Relaxed structures from a DFT study of these cases:
- a Ga dangling bond (backed by two As and one O) with Ge in place of the Ga near the interface of Al2O3 on cation-terminated In0.5Ga0.5As(001)
- a Ga dangling bond (backed by two As and one O) near the interface of Al2O3 on cation-terminated In0.5Ga0.5As(001)

They can include metastable forms and reference structures, such as a clean host or a free molecule. Learned potentials proposed many of the starting structures, and made any amorphous part.

A periodic cell (Al58As48Ga27GeHIn28O98, charge +2), relaxed in r2SCAN:
261
Lattice="11.849 0 0 0 11.7451 0 0.4268 0.5867 31.418" pbc="T T T"
In 0.472 0.122 0.033
In 6.549 5.624 -0.001
Ga 9.113 3.134 0.088
O 7.881 10.601 0.125
Ga 2.66 3.314 0.22
In 11.455 6.61 0.258
In 6.142 0.072 0.439
Ga 8.989 9.286 0.827
Ga 2.928 9.183 0.852
As 4.393 4.753 1.506
As 7.662 1.816 1.656
As 10.273 4.726 1.655
As 7.554 7.472 1.733
As 1.697 1.669 1.82
As 1.567 7.477 1.828
As 10.559 10.795 1.874
As 4.44 10.648 2.008
In 0.066 3.232 3.101
In 5.938 3.285 3.061
Ga 9.034 0.378 3.222
Ga 3.125 6.094 3.185
Ga 8.905 6.089 3.237
In 6.024 8.972 3.262
In 0.098 9.131 3.299
Ga 3.022 0.363 3.395
As 1.707 4.644 4.625
As 7.652 10.55 4.618
As 4.478 1.823 4.713
As 10.328 1.86 4.705
As 7.541 4.641 4.685
As 4.356 7.613 4.722
As 10.314 7.596 4.667
As 1.704 10.554 4.788
In 6.056 0.266 6.127
In 0.113 6.143 6.109
Ga 8.978 9.095 6.139
In 11.907 0.33 6.155
Ga 3.057 3.238 6.168
Ga 8.941 3.249 6.189
In 5.996 6.156 6.165
Ga 3.05 9.097 6.237
As 7.613 1.742 7.639
As 1.692 1.766 7.624
As 4.404 4.7 7.64
As 10.344 4.711 7.613
As 1.673 7.608 7.638
As 7.604 7.642 7.612
As 4.442 10.582 7.633
As 10.328 10.572 7.608
Ga 3.056 0.301 9.107
Ga 8.982 0.283 9.117
In 6.015 3.23 9.11
In 11.93 3.231 9.105
Ga 3.045 6.158 9.117
Ga 8.985 6.185 9.09
In 6.011 9.1 9.123
In 11.91 9.097 9.094
As 7.626 4.72 10.55
As 1.664 10.571 10.538
As 10.353 1.749 10.575
As 4.415 1.771 10.569
As 1.665 4.719 10.565
As 4.424 7.602 10.57
As 10.348 7.615 10.578
As 7.62 10.56 10.574
In 6.057 0.336 12.05
Ga 3.037 3.26 12.023
Ga 9.001 3.264 12.03
Ga 3.004 9.068 11.989
In 11.943 0.28 12.087
In 6.05 6.171 12.092
In 11.94 6.165 12.109
Ga 8.968 9.076 12.053
As 4.4 10.535 13.354
As 1.658 1.848 13.486
As 7.641 1.847 13.495
As 4.424 4.681 13.497
As 10.327 10.514 13.504
As 10.361 4.671 13.56
As 7.66 7.619 13.574
As 1.672 7.669 13.553
Ga 3.083 0.304 14.766
Ga 9.005 0.34 14.92
In 5.986 9.169 14.911
In 6.003 3.245 15.048
Ga 3.063 6.15 14.958
In 11.922 3.23 15.14
Ga 9.019 6.108 15.097
In 11.812 9.019 15.091
As 1.613 10.735 16.205
As 4.52 1.503 16.324
As 7.466 10.797 16.3
As 4.505 7.593 16.388
As 10.357 1.621 16.54
As 1.778 4.725 16.486
As 7.695 4.573 16.56
As 10.397 7.469 16.694
Ga 2.909 9.092 17.417
Ga 8.769 9.146 17.515
Ga 3.079 2.92 17.644
In 6.433 6.47 17.802
In 0.432 0.494 18.04
O 1.532 8.041 18.142
In 6.086 0.403 18.311
Ge 9.017 2.907 18.326
In 0.561 6.207 18.349
O 7.386 8.197 18.388
O 1.627 2.139 18.582
O 7.903 1.501 18.936
O 4.353 3.349 18.935
O 2.822 10.056 19.086
O 8.757 10.203 19.122
O 3.357 6.028 19.505
O 4.337 0.722 19.585
Al 1.367 9.016 19.593
O 5.745 10.282 19.667
O 0.737 4.627 19.772
Al 4.585 4.856 19.784
O 6.07 5.858 19.782
Al 7.239 9.322 19.773
O 11.513 9.352 19.829
O 11.673 11.782 19.963
Al 1.169 2.959 20.081
Al 10.209 10.659 20.139
Al 4.052 10.809 20.153
O 11.822 6.968 20.462
Al 4.398 2.258 20.58
Al 8.031 1.466 20.789
O 11.468 2.515 20.803
O 6.301 2.203 20.881
O 2.29 8.336 20.938
Al 3.116 6.825 20.997
O 9.594 0.495 21.13
O 2.626 2.941 21.084
O 7.215 8.225 21.193
Al 0.483 5.522 21.261
Al 11.029 8.349 21.334
O 4.784 4.03 21.364
Al 6.222 6.728 21.362
O 9.608 9.545 21.405
O 8.593 3.106 21.483
Al 11.44 0.868 21.659
O 3.218 10.624 21.795
Al 10.317 3.299 21.949
Al 6.713 3.696 21.903
O 7.359 11.916 21.93
O 2.149 5.67 21.993
O 4.572 6.934 21.978
O 4.327 1.196 22.163
O 10.984 4.918 22.238
O 6.951 5.443 22.348
O 1.277 0.935 22.382
Al 3.09 4.085 22.441
O 9.923 7.396 22.462
Al 8.52 8.556 22.497
O 0.364 9.059 22.515
Al 2.182 9.253 22.469
Al 6 1.077 22.627
Al 9.004 11.489 22.824
Al 2.895 12.104 22.823
O 10.885 11.442 23.039
O 11.037 2.304 23.231
O 6.543 2.692 23.348
Al 10.303 6.042 23.497
O 1.626 3.751 23.603
O 2.907 8.102 23.631
O 4.188 4.75 23.69
O 8.577 9.961 23.674
Al 1.079 2.061 23.797
Al 3.83 6.559 23.804
O 7.627 7.684 23.825
Al 11.833 10.224 23.819
O 8.851 1.176 23.949
Al 7.297 5.984 24.039
O 1.822 10.339 24.061
O 8.974 5.17 24.23
O 6.186 0.463 24.384
O 2.826 1.292 24.356
O 11.784 6.366 24.436
Al 7.345 1.785 24.61
Al 1.209 5.11 24.73
O 5.308 6.8 24.732
Al 10.337 1.67 24.895
Al 8.196 8.932 25.098
Al 2.431 8.985 25.096
O 12.116 1.451 25.231
Al 5.063 4.654 25.241
O 6.825 4.777 25.243
O 11.045 9.549 25.236
O 2.662 5.937 25.251
O 6.377 9.539 25.39
O 9.495 7.554 25.544
Al 8.562 4.137 25.703
Al 11.432 7.769 25.703
O 10.261 3.35 25.77
Al 3.718 1.461 25.884
Al 5.42 8.152 25.89
Al 6.095 11.216 25.856
O 4.652 3.025 25.965
O 7.849 2.519 26.08
O 1.273 8.315 26.212
O 3.756 8.754 26.217
O 9.769 0.49 26.265
O 1.059 4.303 26.309
O 4.59 11.799 26.545
O 8.613 9.689 26.698
Al 10.306 10.499 26.696
Al 0.76 1.046 26.84
O 4.559 5.356 26.909
Al 2.646 5.102 27.021
O 11.163 6.565 27.047
O 2.415 1.49 27.122
Al 11.439 3.664 27.082
Al 9.399 6.643 27.051
O 6.593 7.467 27.083
O 12.116 11.172 27.059
O 6.964 12.043 27.205
O 8.756 5.028 27.252
Al 8.479 1.26 27.359
Al 2.623 8.094 27.596
Al 4.885 3.66 27.735
O 11.573 2.071 27.871
O 1.943 6.449 27.984
Al 7.65 8.824 28.036
Al 5.621 6.327 28.127
O 3.129 3.808 28.214
O 10.838 9.446 28.211
Al 5.428 12.102 28.349
Al 12.132 6.203 28.441
O 4.186 7.559 28.413
O 4.937 2.089 28.473
O 8.853 2.648 28.547
O 6.3 4.606 28.477
O 8.883 7.45 28.467
O 6.083 9.709 28.451
Al 12.224 10.416 28.617
Al 8.044 4.204 28.712
O 11.762 4.495 28.683
O 1.972 9.522 28.692
Al 3.103 1.953 28.752
O 9.243 12.029 28.809
O 3.724 11.903 29.15
Al 10.542 1.426 29.21
Al 5.209 8.564 29.433
Al 10.01 8.466 29.456
O 8.452 9.483 29.534
O 6.201 7.11 29.748
O 11.451 7.177 29.677
O 11.752 11.779 29.713
Al 3.035 10.472 29.759
Al 8.078 11.143 29.775
O 6.528 12.025 29.829
O 1.748 2.142 29.928
Al 0.647 3.537 30.009
O 8.344 4.739 30.434
O 10.905 2.677 30.574
O 4.194 9.384 30.59
H 4.16 3.279 30.692
O 1.483 4.653 31.077
O 10.481 8.81 31.182
O 2.146 10.782 31.251

A periodic cell (Al58As48Ga27GeHIn28O98, charge +1, net moment 1 μB), relaxed in r2SCAN:
261
Lattice="11.849 0 0 0 11.7451 0 0.4268 0.5867 31.418" pbc="T T T"
In 0.474 0.116 0.044
In 6.546 5.626 0.009
Ga 9.115 3.135 0.096
O 7.892 10.598 0.126
Ga 2.67 3.311 0.231
In 11.452 6.608 0.266
In 6.15 0.068 0.446
Ga 8.994 9.282 0.84
Ga 2.929 9.178 0.856
As 4.399 4.747 1.51
As 7.667 1.814 1.658
As 10.277 4.719 1.659
As 7.556 7.471 1.739
As 1.698 1.667 1.821
As 1.568 7.473 1.829
As 10.566 10.788 1.881
As 4.444 10.64 2.006
In 0.072 3.227 3.112
In 5.943 3.279 3.07
Ga 9.041 0.373 3.224
Ga 3.129 6.09 3.186
Ga 8.907 6.084 3.241
In 6.025 8.97 3.272
In 0.104 9.124 3.309
Ga 3.027 0.358 3.394
As 1.712 4.642 4.63
As 7.657 10.548 4.622
As 4.483 1.813 4.716
As 10.332 1.852 4.71
As 7.544 4.638 4.689
As 4.359 7.605 4.727
As 10.318 7.586 4.672
As 1.709 10.553 4.791
In 6.06 0.258 6.131
In 0.119 6.137 6.114
Ga 8.982 9.088 6.137
In 11.912 0.324 6.16
Ga 3.062 3.231 6.164
Ga 8.946 3.242 6.187
In 6.001 6.15 6.169
Ga 3.053 9.091 6.233
As 7.615 1.74 7.641
As 1.695 1.765 7.627
As 4.408 4.691 7.642
As 10.348 4.702 7.615
As 1.675 7.607 7.641
As 7.607 7.64 7.616
As 4.445 10.573 7.637
As 10.331 10.563 7.611
Ga 3.06 0.294 9.099
Ga 8.985 0.277 9.109
In 6.017 3.223 9.11
In 11.934 3.225 9.107
Ga 3.049 6.152 9.108
Ga 8.989 6.176 9.082
In 6.016 9.094 9.123
In 11.915 9.091 9.096
As 7.628 4.716 10.55
As 1.668 10.57 10.54
As 10.354 1.74 10.577
As 4.415 1.762 10.57
As 1.669 4.718 10.566
As 4.426 7.593 10.571
As 10.348 7.606 10.577
As 7.623 10.559 10.575
In 6.059 0.33 12.044
Ga 3.04 3.252 12.013
Ga 9.001 3.256 12.021
Ga 3.01 9.062 11.978
Ga 8.971 9.068 12.039
In 11.946 0.274 12.082
In 6.053 6.164 12.087
In 11.944 6.161 12.102
As 4.401 10.528 13.355
As 1.659 1.845 13.487
As 7.641 1.843 13.496
As 4.426 4.674 13.497
As 10.326 10.507 13.5
As 10.363 4.664 13.557
As 7.66 7.618 13.571
As 1.674 7.668 13.552
Ga 3.083 0.298 14.754
Ga 9.007 0.329 14.904
Ga 3.064 6.145 14.943
In 5.99 9.163 14.906
In 6.003 3.237 15.042
In 11.924 3.227 15.13
Ga 9.016 6.1 15.078
In 11.815 9.016 15.08
As 1.615 10.731 16.205
As 4.515 1.496 16.324
As 7.473 10.79 16.302
As 4.505 7.586 16.385
As 10.35 1.619 16.534
As 1.779 4.726 16.484
As 7.696 4.569 16.554
As 10.394 7.461 16.686
Ga 2.91 9.084 17.408
Ga 8.771 9.138 17.505
Ga 3.079 2.921 17.63
In 6.435 6.464 17.791
In 0.426 0.498 18.024
O 1.536 8.032 18.145
In 6.089 0.398 18.287
Ge 9.022 2.911 18.313
In 0.538 6.207 18.323
O 7.39 8.189 18.386
O 1.63 2.137 18.579
O 7.901 1.503 18.934
O 4.352 3.344 18.934
O 2.828 10.047 19.086
O 8.762 10.192 19.122
O 3.369 6.027 19.505
O 4.346 0.715 19.588
Al 1.373 9.01 19.588
O 5.747 10.271 19.669
O 0.738 4.629 19.763
Al 4.592 4.853 19.778
O 6.078 5.852 19.78
Al 7.241 9.315 19.764
O 11.521 9.351 19.833
O 11.674 11.781 19.956
Al 1.172 2.962 20.071
Al 10.213 10.655 20.132
Al 4.059 10.803 20.147
O 11.818 6.967 20.463
Al 4.4 2.256 20.571
Al 8.034 1.466 20.779
O 11.476 2.514 20.804
O 6.304 2.203 20.885
O 2.291 8.332 20.941
Al 3.12 6.823 20.993
O 9.598 0.495 21.127
O 2.626 2.94 21.081
O 7.221 8.222 21.192
Al 0.485 5.521 21.251
Al 11.033 8.349 21.334
O 4.786 4.029 21.362
Al 6.225 6.725 21.356
O 9.615 9.548 21.409
O 8.596 3.105 21.486
Al 11.446 0.862 21.647
O 3.222 10.623 21.797
Al 10.322 3.296 21.946
Al 6.719 3.696 21.902
O 7.364 11.918 21.927
O 2.151 5.667 21.99
O 4.577 6.933 21.978
O 4.33 1.202 22.163
O 10.988 4.916 22.235
O 6.954 5.443 22.349
O 1.28 0.932 22.38
Al 3.094 4.084 22.434
O 9.926 7.396 22.464
Al 8.523 8.556 22.494
O 0.367 9.055 22.519
Al 2.185 9.252 22.468
Al 6.005 1.083 22.618
Al 9.009 11.489 22.817
Al 2.9 12.107 22.816
O 10.89 11.443 23.037
O 11.04 2.307 23.234
O 6.547 2.695 23.349
Al 10.306 6.038 23.493
O 1.632 3.748 23.602
O 2.911 8.1 23.631
O 4.19 4.748 23.688
O 8.579 9.962 23.672
Al 1.08 2.058 23.794
Al 3.835 6.558 23.8
O 7.632 7.685 23.825
Al 11.835 10.222 23.819
O 8.856 1.174 23.947
Al 7.297 5.986 24.039
O 1.821 10.334 24.065
O 8.977 5.172 24.231
O 6.189 0.462 24.378
O 2.827 1.288 24.354
O 11.785 6.362 24.437
Al 7.35 1.781 24.606
Al 1.213 5.107 24.727
O 5.313 6.802 24.728
Al 10.341 1.669 24.893
Al 8.2 8.932 25.096
Al 2.432 8.98 25.096
O 12.119 1.447 25.23
Al 5.065 4.647 25.238
O 6.827 4.777 25.242
O 2.664 5.936 25.249
O 11.046 9.547 25.236
O 6.378 9.537 25.387
O 9.498 7.553 25.548
Al 8.564 4.136 25.703
Al 11.432 7.765 25.704
O 10.264 3.35 25.771
Al 3.72 1.456 25.882
Al 5.422 8.151 25.89
Al 6.098 11.216 25.85
O 4.655 3.019 25.961
O 7.852 2.516 26.075
O 1.273 8.31 26.212
O 3.757 8.749 26.216
O 1.063 4.299 26.306
O 9.772 12.233 26.264
O 4.593 11.793 26.539
O 8.614 9.689 26.695
Al 10.308 10.497 26.697
Al 0.763 1.042 26.84
O 4.562 5.352 26.905
Al 2.648 5.099 27.019
O 11.165 6.56 27.049
O 2.418 1.484 27.121
Al 11.444 3.66 27.082
Al 9.401 6.641 27.053
O 6.595 7.464 27.081
O 12.118 11.168 27.06
O 6.967 12.041 27.2
O 8.755 5.027 27.252
Al 8.483 1.259 27.359
Al 2.624 8.09 27.597
Al 4.887 3.654 27.733
O 11.573 2.065 27.867
O 1.944 6.445 27.982
Al 7.65 8.824 28.034
Al 5.624 6.323 28.126
O 3.132 3.803 28.209
O 10.839 9.443 28.211
Al 12.133 6.199 28.445
O 4.188 7.553 28.41
O 6.077 9.705 28.443
Al 5.434 12.093 28.35
O 4.94 2.082 28.467
O 8.85 2.647 28.543
O 6.3 4.601 28.474
O 8.884 7.451 28.466
Al 12.226 10.412 28.62
Al 8.046 4.203 28.716
O 11.769 4.489 28.682
O 1.975 9.518 28.69
Al 3.106 1.948 28.753
O 9.25 12.029 28.807
O 3.73 11.896 29.146
Al 10.552 1.422 29.215
Al 5.21 8.559 29.431
Al 10.01 8.464 29.458
O 8.451 9.484 29.527
O 6.205 7.107 29.745
O 11.451 7.174 29.679
O 11.756 11.774 29.715
Al 3.038 10.467 29.761
Al 8.088 11.145 29.781
O 6.535 12.02 29.828
O 1.746 2.132 29.92
Al 0.653 3.532 30.014
O 8.347 4.739 30.433
O 10.908 2.675 30.571
O 4.195 9.377 30.588
H 4.152 3.263 30.689
O 1.496 4.649 31.069
O 10.48 8.811 31.18
O 2.149 10.777 31.248

A periodic cell (Al58As48Ga27GeHIn28O98), relaxed in HSE06:
261
Lattice="11.849 0 0 0 11.7451 0 0.4268 0.5867 31.418" pbc="T T T"
In 6.512 5.639 0.027
In 0.502 0.101 0.078
Ga 9.086 3.13 0.076
O 7.875 10.583 0.124
Ga 2.67 3.306 0.238
In 11.418 6.61 0.275
In 6.148 0.051 0.462
Ga 2.931 9.162 0.847
Ga 8.972 9.269 0.844
As 4.402 4.73 1.525
As 7.657 1.807 1.658
As 10.266 4.702 1.653
As 1.695 1.671 1.835
As 1.551 7.47 1.824
As 7.538 7.461 1.757
As 10.563 10.769 1.878
As 4.445 10.62 2.013
In 0.06 3.222 3.124
In 5.946 3.265 3.085
Ga 9.04 0.366 3.222
Ga 3.116 6.084 3.187
Ga 8.904 6.07 3.246
In 6.018 8.961 3.297
In 0.099 9.115 3.32
Ga 3.029 0.346 3.399
As 1.701 4.638 4.635
As 7.654 10.543 4.629
As 4.486 1.799 4.723
As 10.332 1.837 4.715
As 7.537 4.63 4.698
As 4.354 7.588 4.735
As 10.32 7.572 4.678
As 1.7 10.549 4.795
In 6.059 0.248 6.139
In 0.116 6.129 6.123
Ga 8.98 9.077 6.136
In 11.91 0.314 6.168
Ga 3.058 3.221 6.161
Ga 8.944 3.229 6.188
In 5.996 6.138 6.175
Ga 3.047 9.082 6.232
As 7.607 1.733 7.649
As 1.687 1.76 7.633
As 4.407 4.676 7.647
As 10.349 4.688 7.62
As 1.667 7.603 7.649
As 7.599 7.632 7.62
As 4.445 10.56 7.64
As 10.331 10.55 7.617
Ga 3.057 0.284 9.089
Ga 8.982 0.267 9.103
In 6.011 3.212 9.111
In 11.931 3.216 9.109
Ga 3.047 6.143 9.101
Ga 8.986 6.165 9.073
In 6.013 9.085 9.121
In 11.913 9.084 9.098
As 1.663 10.565 10.546
As 4.414 1.748 10.573
As 10.354 1.727 10.58
As 1.663 4.711 10.571
As 7.621 4.708 10.552
As 4.427 7.583 10.574
As 10.346 7.597 10.578
As 7.614 10.553 10.578
In 6.054 0.318 12.037
Ga 3.036 3.24 12.004
Ga 8.995 3.243 12.01
Ga 3.011 9.055 11.97
Ga 8.966 9.057 12.026
In 11.945 0.267 12.076
In 6.05 6.155 12.078
In 11.942 6.157 12.091
As 4.402 10.522 13.363
As 1.655 1.833 13.493
As 7.63 1.832 13.497
As 4.426 4.664 13.494
As 10.363 4.657 13.548
As 10.322 10.501 13.497
As 7.65 7.611 13.572
As 1.668 7.661 13.552
Ga 3.08 0.288 14.757
Ga 9 0.315 14.892
Ga 3.062 6.135 14.93
In 5.989 9.155 14.898
In 5.997 3.229 15.028
In 11.921 3.227 15.11
Ga 9.012 6.087 15.059
In 11.816 9.017 15.062
As 1.607 10.723 16.219
As 4.518 1.495 16.332
As 7.472 10.773 16.31
As 4.506 7.577 16.379
As 10.34 1.628 16.52
As 7.686 4.561 16.546
As 1.772 4.717 16.483
As 10.399 7.452 16.67
Ga 2.905 9.069 17.41
Ga 8.77 9.114 17.499
Ga 3.076 2.92 17.633
In 6.429 6.453 17.784
In 0.407 0.519 18.001
O 1.538 8.015 18.16
In 6.095 0.392 18.265
Ge 9.011 2.911 18.301
In 0.517 6.203 18.296
O 7.388 8.169 18.386
O 1.625 2.135 18.586
O 7.888 1.501 18.937
O 4.345 3.338 18.949
O 2.844 10.025 19.092
O 8.773 10.161 19.123
O 3.379 6.018 19.52
O 4.37 0.705 19.597
Al 1.385 8.996 19.595
O 5.754 10.258 19.674
O 0.726 4.63 19.757
Al 4.594 4.844 19.79
O 6.078 5.842 19.779
Al 7.242 9.299 19.755
O 11.543 9.355 19.858
O 11.657 11.783 19.928
Al 1.176 2.968 20.072
Al 10.218 10.64 20.128
Al 4.071 10.794 20.145
O 11.817 6.967 20.465
Al 4.406 2.251 20.572
Al 8.037 1.467 20.776
O 11.488 2.509 20.817
O 6.309 2.206 20.895
Al 3.122 6.815 21
O 2.301 8.326 20.951
O 9.6 0.488 21.123
O 2.627 2.943 21.087
Al 0.482 5.521 21.242
O 7.225 8.209 21.19
Al 6.227 6.714 21.35
Al 11.045 8.346 21.34
O 4.79 4.024 21.374
O 9.623 9.536 21.408
O 8.606 3.1 21.486
Al 11.454 0.845 21.62
O 3.224 10.629 21.797
Al 6.725 3.692 21.905
O 7.375 11.93 21.935
Al 10.33 3.288 21.95
O 2.145 5.663 21.99
O 4.581 6.927 21.98
O 4.338 1.203 22.169
O 10.99 4.913 22.233
O 6.962 5.44 22.346
O 1.279 0.933 22.379
Al 3.094 4.087 22.435
O 9.931 7.391 22.467
Al 8.528 8.549 22.488
O 0.376 9.043 22.529
Al 2.192 9.255 22.468
Al 6.014 1.09 22.618
Al 9.023 11.486 22.807
Al 2.903 12.116 22.812
O 10.907 11.434 23.012
O 11.042 2.324 23.255
O 6.565 2.692 23.349
Al 10.312 6.035 23.492
O 1.637 3.747 23.607
O 2.918 8.102 23.626
O 4.188 4.759 23.689
O 8.586 9.957 23.659
Al 1.067 2.062 23.786
Al 3.838 6.563 23.797
O 7.634 7.686 23.827
Al 11.843 10.22 23.811
O 8.883 1.155 23.951
Al 7.313 5.984 24.033
O 1.825 10.329 24.061
O 8.983 5.176 24.238
O 6.208 0.465 24.382
O 2.827 1.285 24.355
O 11.783 6.359 24.441
Al 7.378 1.772 24.589
Al 1.214 5.108 24.724
O 5.304 6.812 24.736
Al 10.34 1.689 24.915
Al 8.205 8.939 25.089
Al 2.432 8.975 25.087
O 12.119 1.46 25.233
Al 5.062 4.675 25.241
O 6.825 4.79 25.237
O 2.66 5.941 25.244
O 11.056 9.559 25.235
O 6.384 9.552 25.394
O 9.505 7.567 25.546
Al 8.561 4.148 25.717
Al 11.432 7.771 25.702
O 10.266 3.367 25.795
Al 3.724 1.475 25.881
Al 5.425 8.164 25.891
Al 6.115 11.234 25.864
O 7.869 2.522 26.044
O 4.643 3.046 25.962
O 1.275 8.315 26.205
O 3.756 8.762 26.207
O 9.779 0.508 26.288
O 1.06 4.313 26.308
O 4.614 11.827 26.542
O 8.624 9.705 26.679
Al 10.316 10.512 26.691
Al 0.77 1.055 26.836
O 4.55 5.373 26.902
Al 2.642 5.113 27.014
O 2.423 1.494 27.119
Al 11.451 3.67 27.095
O 11.162 6.576 27.054
Al 9.399 6.663 27.053
O 6.593 7.48 27.081
O 12.126 11.184 27.058
O 6.983 12.061 27.216
O 8.731 5.062 27.252
Al 8.488 1.303 27.379
Al 2.63 8.101 27.588
Al 4.87 3.679 27.73
O 11.582 2.071 27.873
O 1.944 6.461 27.976
Al 7.656 8.851 28.023
Al 5.615 6.346 28.126
O 3.121 3.819 28.203
O 10.851 9.461 28.204
Al 12.135 6.213 28.447
O 4.189 7.572 28.4
O 6.087 9.712 28.438
Al 5.444 12.133 28.355
O 4.933 2.111 28.467
O 8.751 2.694 28.523
O 6.268 4.635 28.475
O 8.885 7.479 28.461
Al 0.4 10.411 28.605
Al 8.005 4.244 28.72
O 11.777 4.501 28.686
O 1.995 9.534 28.675
Al 3.104 1.964 28.753
O 9.267 12.088 28.845
O 3.742 11.913 29.138
Al 10.639 1.373 29.243
Al 10.013 8.486 29.449
Al 5.219 8.572 29.42
O 8.471 9.528 29.493
O 11.467 7.197 29.678
O 11.803 11.755 29.724
O 6.193 7.117 29.752
Al 3.057 10.483 29.751
Al 8.091 11.177 29.78
O 6.535 12.041 29.836
O 1.737 2.128 29.913
Al 0.654 3.533 30.019
O 8.315 4.761 30.441
O 10.901 2.675 30.553
O 4.202 9.384 30.574
H 4.142 3.246 30.686
O 1.5 4.639 31.07
O 10.447 8.794 31.178
O 2.172 10.782 31.238
